Computed values

According to r²SCAN, Al5Si (space group P4/mmm) has a modulus of elasticity in shear of 36 GPa and an elastic modulus of 95 GPa.
According to r2SCAN+rVV10, Y2CS (space group R-3m) has a modulus of elasticity in shear of 83 GPa and an elastic modulus of 199 GPa.
At the r²SCAN level, Ga2TeSe2 (space group Cc) shows a modulus of elasticity in shear of 22 GPa and an elastic modulus of 55 GPa.
At the r2SCAN+rVV10 level, SnNi2Mg2 (space group Immm) shows a modulus of elasticity in shear of 40 GPa and an elastic modulus of 105 GPa.
According to r²SCAN, Sc2CoGeSi (space group C2/m) has a modulus of elasticity in shear of 78 GPa and an elastic modulus of 190 GPa.
At the r2SCAN+U level, V3Ti3Mn2Li4O16 (space group P1) shows a modulus of elasticity in shear of 54 GPa and an elastic modulus of 140 GPa.
According to r²SCAN, CoPrSb2 (space group P4/nmm) has a modulus of elasticity in shear of 40 GPa and an elastic modulus of 102 GPa.
At the r²SCAN level, AlFe3H (space group Pm-3m) shows a modulus of elasticity in shear of 65 GPa and an elastic modulus of 171 GPa.
According to r²SCAN, SnAg2TeS2 (space group Imm2) has a modulus of elasticity in shear of 12 GPa and an elastic modulus of 34 GPa.
According to LDA, Sc2ZrAg (space group Fm-3m) has a modulus of elasticity in shear of 21 GPa and an elastic modulus of 59 GPa.
According to r²SCAN, BaBS3 (space group P21/c) has a modulus of elasticity in shear of 12 GPa and an elastic modulus of 32 GPa.
According to r2SCAN+U, W3Zn2O8 (space group P63mc) has a modulus of elasticity in shear of 76 GPa and an elastic modulus of 203 GPa.
At the r²SCAN level, Ga8CuSc2 (space group P4/mmm) shows a modulus of elasticity in shear of 36 GPa and an elastic modulus of 96 GPa.
At the r2SCAN+rVV10 level, TcMg (space group Pm-3m) shows a modulus of elasticity in shear of 51 GPa and an elastic modulus of 132 GPa.
At the r²SCAN level, Fe3Mn (space group Pm-3m) shows a modulus of elasticity in shear of 86 GPa and an elastic modulus of 219 GPa.
According to r2SCAN+U, CoY3O6 (space group Cmc21) has a modulus of elasticity in shear of 59 GPa and an elastic modulus of 156 GPa.